[r²SCAN+rVV10 shifted to the HSE06 gap] Br6CdRbTb (space group P-31c): refractive index at 589 nm (across c) = 1.84, refractive index at 589 nm (along c) = 1.81
[r²SCAN shifted to the HSE06 gap] Au2F5 (space group C2/c): refractive index at 589 nm (nearly perpendicular to the bc plane) = 0.34, refractive index at 589 nm (at 3° from c) = 2.04, refractive index at 589 nm (along b) = 2.13
[r²SCAN+rVV10 shifted to the HSE06 gap] C21H15ClO (space group Cc): refractive index at 589 nm (along b) = 1.63, refractive index at 589 nm (nearly perpendicular to the ab plane) = 1.97, refractive index at 589 nm (at 9° from a) = 2.68
[r²SCAN shifted to the HSE06 gap] KLa2OsO6 (space group P21/c): refractive index at 589 nm (at 4° from c) = 2.12, refractive index at 589 nm (along b) = 2.18, refractive index at 589 nm (nearly perpendicular to the bc plane) = 2.22
[r²SCAN+rVV10 shifted to the HSE06 gap] Cl4GaNp (space group R-3m): refractive index at 589 nm (across c) = 1.96, refractive index at 589 nm (along c) = 1.99
[r²SCAN+U shifted to the HSE06 gap] MoO6PaZr (space group P-31c): refractive index at 589 nm (across c) = 2.39, refractive index at 589 nm (along c) = 2.17
[r²SCAN+U+rVV10 shifted to the HSE06 gap] FeSnF6·6H2O (space group R-3): refractive index at 589 nm (across c) = 1.42, refractive index at 589 nm (along c) = 1.45
[r²SCAN+rVV10 shifted to the HSE06 gap] CuSe2SnTeY (space group Cmcm): refractive index at 589 nm (along a) = 4.57, refractive index at 589 nm (along b) = 4.89, refractive index at 589 nm (along c) = 3.90
[r²SCAN+rVV10 shifted to the HSE06 gap] Cu3NbSTe3 (space group R3m): refractive index at 589 nm (across c) = 3.74, refractive index at 589 nm (along c) = 3.48
[r²SCAN+rVV10 shifted to the HSE06 gap] SSeSi (space group Ima2): refractive index at 589 nm (along a) = 2.39, refractive index at 589 nm (along b) = 2.16, refractive index at 589 nm (along c) = 2.16
[r²SCAN shifted to the HSE06 gap + SOC] Bi2Pb2S3Se2 (space group P-3m1): refractive index at 589 nm (across c) = 5.11, refractive index at 589 nm (along c) = 5.20
[r²SCAN+U+rVV10 shifted to the HSE06 gap] CsZnVCl6 (space group C2): refractive index at 589 nm (at 30° from c) = 1.73, refractive index at 589 nm (at 32° from a) = 1.76, refractive index at 589 nm (at 7° from b) = 1.76
[r²SCAN+rVV10 shifted to the HSE06 gap] CuK3P2S7 (space group P2_1/c): refractive index at 589 nm (nearly perpendicular to the ab plane) = 2.10, refractive index at 589 nm (at 8° from a) = 2.19, refractive index at 589 nm (along b) = 2.23
[r²SCAN shifted to the HSE06 gap] Ca4H5N (space group Immm): refractive index at 589 nm (along a) = 2.07, refractive index at 589 nm (along b) = 2.02, refractive index at 589 nm (along c) = 2.05
[r²SCAN shifted to the HSE06 gap] AgMnO8Se2 (space group P-1): refractive index at 589 nm (at 53° from b) = 1.89, refractive index at 589 nm (at 16° from a) = 1.98, refractive index at 589 nm (at 29° from c) = 2.00
[r²SCAN shifted to the HSE06 gap] BaGe3O10Sc2 (space group P2_1/m): refractive index at 589 nm (along b) = 1.83, refractive index at 589 nm (at 44° from c) = 1.85, refractive index at 589 nm (at 26° from a) = 1.88
[r²SCAN shifted to the HSE06 gap + SOC] Bi2N2Se3 (space group P-1): refractive index at 589 nm (at 39° from a) = 3.14, refractive index at 589 nm (at 25° from b) = 3.26, refractive index at 589 nm (at 35° from c) = 3.07
[r²SCAN shifted to the HSE06 gap] AgCaFTe (space group P4/nmm): refractive index at 589 nm (across c) = 2.83, refractive index at 589 nm (along c) = 2.78
[r²SCAN shifted to the HSE06 gap] AgF7Tl2 (space group Cmmm): refractive index at 589 nm (along a) = 1.68, refractive index at 589 nm (along b) = 1.69, refractive index at 589 nm (along c) = 1.65
[r²SCAN+U shifted to the HSE06 gap] Fe7H4O24P6 (space group P-1): refractive index at 589 nm (at 52° from a) = 1.71, refractive index at 589 nm (at 42° from a) = 1.71, refractive index at 589 nm (at 25° from c) = 1.76
[r²SCAN shifted to the HSE06 gap] As2Mg3O8 (space group P2_1/c): refractive index at 589 nm (along b) = 1.62, refractive index at 589 nm (perpendicular to the ab plane) = 1.62, refractive index at 589 nm (along a) = 1.65
[r²SCAN+U shifted to the HSE06 gap] KNaV4O9·2H2O (space group C2/c): refractive index at 589 nm (nearly perpendicular to the bc plane) = 1.71, refractive index at 589 nm (at 5° from c) = 1.73, refractive index at 589 nm (along b) = 1.92
[r²SCAN shifted to the HSE06 gap] S6SiZn4 (space group Cc): refractive index at 589 nm (along b) = 2.44, refractive index at 589 nm (at 17° from c) = 2.44, refractive index at 589 nm (at 37° from a) = 2.45
[r²SCAN shifted to the HSE06 gap] Zn4V2O9 (space group P21): refractive index at 589 nm (at 20° from a) = 2.09, refractive index at 589 nm (along b) = 2.12, refractive index at 589 nm (at 47° from c) = 2.15